## Sn (tin) (space group I41/amd), slip by [001] on (010)
RPBE on r2SCAN geometries results
remark: not checked against measurements
unstable SFE with out-of-plane relaxation only: 173 mJ/m²

## gas-phase electron-impact reaction e + P(SiH3)2 → P(SiH3)⁺ + SiH3 + 2e with rearrangement of the cation
r2SCAN-D4//ωB97X-D3(BJ) results
remark: not checked against measurements
0 K thermochemical threshold energy: 10.90 eV